First-principles data

Cmcm Zr3AlN(010) on P63/mmc CaIn2P2(0001) by r2SCAN+rVV10 with HSE06 band edges (remark: this method failed a lab check: a barrier's change between two metals on one substrate) -> electron injection barrier 1.03 eV, hole injection barrier 0.115 eV
Fm-3m VN(100) on Immm CsS(101) by r2SCAN+rVV10 with HSE06 band edges (remark: this method failed a lab check: a barrier's change between two metals on one substrate) -> electron injection barrier 0.247 eV, hole injection barrier 2.46 eV
yttrium/AlGaAs2 (001) Schottky junction by r2SCAN with HSE06 band edges (remark: this method failed a lab check: a barrier's change between two contacts on one III–V crystal; this method failed a lab check: a barrier's change between two nitrides or other such compounds on Si or Ge) -> electron injection barrier 0.338 eV, hole injection barrier 1.40 eV
gold (111) [Fm-3m] contact to barium carbonate (100) [Pnma] by r2SCAN+rVV10 with HSE06 band edges (remark: this method failed a lab check: a barrier's change between two metals on one substrate) -> electron injection barrier 3.97 eV, hole injection barrier 2.29 eV